CuGdPb [#186] by DFT (r2SCAN) => formation energy per atom -0.48 eV/atom